1. NaNbTe2 (P6_3/mmc): DFT (r2SCAN) formation energy -0.76 eV/atom
2. Rh2O3 (R-3c), ion: Cu, by: interstitial, directions: 1: a learned potential (on structures that it relaxed and DFT didn't) migration barrier for interstitial Cu along the easiest path, by a learned potential 1.98 eV
3. LiMgCuAl (F-43m): DFT (r2SCAN) formation energy -0.20 eV/atom
4. Sc2Si2O7 (P4_12_12), fluorine substituting for oxygen (F_O): the study of a defect in HSE06 (with r2SCAN's lattice and size correction) defect's donor level by HSE06, below the conduction-band bottom 1.12 eV, defect's acceptor level by HSE06, above the valence-band top 5.45 eV, defect's deepest level by HSE06, from the nearer band edge 1.12 eV
5. NdBe2BN3H (P-62c): DFT (r2SCAN) (remark: 4f moments left out) magnetic moment 0.00 μB/atom
6. CsSi25As3 (P3m1): DFT (r2SCAN) volume 21.2 Å³/atom
7. Ag15Cd8ZnGe7BSe32 (P1): HSEsol volume 25.3 Å³/atom
8. LiPdAl2 (Fm-3m), (1 1 0) face: DFT (r2SCAN) work function 3.70 eV
9. Co8WO4(SO4)7 (Cmm2): r2SCAN+U largest atomic moment 2.62 μB, magnetisation 0.00 T, lead of parallel spins over the best other order -6 meV per magnetic atom
10. BaAg2GeS4 (I-42m), (0 0 1) face: r2SCAN+rVV10 surface energy 0.50 J/m2
11. BiMg16Sb7N24 (Pm), (0 1 0) face: DFT (r2SCAN) surface energy 1.40 J/m2
12. BiHf7Si7BO32 (Pmm2), (0 1 0) face: r2SCAN+rVV10 semilocal ionisation energy 7.98 eV, semilocal electron affinity 6.59 eV
13. Ba3Cu2In2O5Se2 (I4/mmm), (1 0 5) face: DFT (r2SCAN) work function 3.18 eV
14. CoNi4Cu11 (R3m): DFT (r2SCAN) formation energy 0.04 eV/atom
15. AlV(P2O7)2 (P-1), (1 -1 0) face: r2SCAN+rVV10 semilocal electron affinity 8.01 eV, semilocal ionisation energy 9.65 eV
16. beta-Li3TaO4, (0 1 0) face: HSE06, as a correction to r2SCAN electron affinity by HSE06 1.01 eV, ionisation energy by HSE06 at the most stable face 7.30 eV
17. BaHfZrOs3PtAl2 (Pmmn): DFT (PBEsol) formation energy -0.56 eV/atom
18. HfZrN2IBr (P2_1/m), carbon substituting for nitrogen (C_N): r2SCAN+rVV10, against HSE06's band edges defect's deepest level, from the nearer band edge 0.53 eV, defect's donor level, below the conduction-band bottom 1.77 eV, defect's acceptor level, above the valence-band top 0.53 eV, defect's classical barrier to capture 0.55 eV, peak energy of the acceptor's emission 1.04 eV
19. BiMnO5 (C2/c), (010) surface: r2SCAN+rVV10 semilocal ionisation energy 7.12 eV, semilocal electron affinity 6.31 eV
20. In2Ti6N7 (P6_3/mmc): DFT (r2SCAN) volume 11.5 Å³/atom
21. Ba2BiO2(AsO4) (Cmc21), (130) surface: DFT (r2SCAN) surface energy 0.44 J/m2
22. Li2Mg5BeIn2Te10 (P1): r2SCAN+rVV10 density 4.31 g/cm³, energy above competing phases 20 meV/atom, cohesive energy 3.17 eV/atom
23. AgIrO3 (F-43m): DFT (r2SCAN) (remark: the magnetic order is undecided) largest atomic moment 0.19 μB, magnetisation 0.10 T, size of the spin polarisation at Fermi level 19 %, lead of parallel spins over the best other order 3 meV per magnetic atom
24. BaSr2As2S6 (Cc): optB86b-vdW volume 25.7 Å³/atom
25. Ni9AlSi2 (P-3m1): DFT (r2SCAN) shear modulus 116 GPa, Young's modulus 297 GPa
26. Cu6PtO8 (Immm): DFT (r2SCAN) formation energy -0.65 eV/atom
27. Ba7Fe8PdAs16O44 (Pm): r2SCAN+U shear modulus 33 GPa, Young's modulus 84 GPa
28. Y2Zr5O13 (P-1): DFT (r2SCAN) density 5.78 g/cm³, energy above competing phases 16 meV/atom, cohesive energy 7.47 eV/atom
29. Dy3NpO8 (I4/mmm), (1 1 2) face: DFT (r2SCAN) surface energy 0.80 J/m2
30. Al3BC3 (P63/mmc): DFT (r2SCAN) shear modulus 62 GPa, Young's modulus 166 GPa [experiment: Al3BC3 (phase not stated): shear modulus = 64 GPa (ceramic), Young's modulus = 163 GPa (ceramic)]
31. In4AlAs5 (R3m): the study of doping limits (r2SCAN, against HSE06's band edges) p-type doping limit above the valence-band top -0.50 eV, n-type doping limit below the conduction-band bottom -0.99 eV
32. Ba4O(O2)3 (P4mm), ion: Cu, by: interstitial, directions: 1: a search for hops corrected in HSE06 (with a learned potential, which alone relaxed some or all structures) migration barrier for interstitial Cu along the easiest path, by HSE06 1.00 eV